First-principles data

We ran PET-OMat-S (machine-learned potential) on Cd on the Bi site (Cd_Bi) in Laves phase Bi2Cs (site fraction 1/16) and found that its substitution energy is 0.27 eV.
We ran TPSS on Cd on the Al site (Cd_Al) in AlV3 (space group Pm-3n, cubic) (site fraction 1/8) (remark: doubtful: it includes the strain energy of another functional's geometry) and found that its substitution energy is 1.64 eV.
We ran r²SCAN+D3(BJ) on Ge on the In site (Ge_In) (next to 1 In and 3 Te) in ordered In0.75Ga0.25Te0.5Se0.5 (space group P3m1, trigonal) (site fraction 1/12) and found that its substitution energy is 1.46 eV.
When Bi on the vanadium site (Bi_V) in VTi2CN2 (space group P-3m1, trigonal) (site fraction 1/4) is calculated with PBE (remark: doubtful), the substitution energy is 7.41 eV.